{"formula": "ordered Cs0.2K0.8Br", "sg": "Pmma, no. 51", "xc": "DFT-r2SCAN", "density [g/cm³]": 2.51, "cohesive energy [eV/atom]": 3.00}
{"formula": "Pd4As2Se7", "sg": "P1, no. 1", "xc": "DFT-r2SCAN", "net moment [μB per atom]": 0.0}
{"formula": "TaIBr4", "sg": "C2/m", "xc": "r²SCAN+D4", "calculated band gap [eV]": 1.8}
{"formula": "Ba2Ag(PO4)2", "sg": "C2/m, no. 12", "xc": "DFT-HSE06", "net moment [μB per atom]": 0.0}